DFT results

According to r2SCAN, C on Si's site next to interstitial F in diamond cubic Si (Fd-3m) (charge +1, C1 but nearly Cs symmetry) has a mean distance from F to 2 Si neighbours (for the defect's F, 64-site cell, one k-point) of 1.761 Å, a mean distance from C to 2 Si neighbours (for the defect's C, 64-site cell, one k-point) of 1.969 Å and a net spin moment of 0 μB.

According to r2SCAN, F on C's site in 4H-SiC (P63mc) (4H polytype, charge +1, Cs symmetry) has a mean distance from F to 2 Si neighbours (for the defect's F) of 1.788 Å and a net spin moment of 0 μB.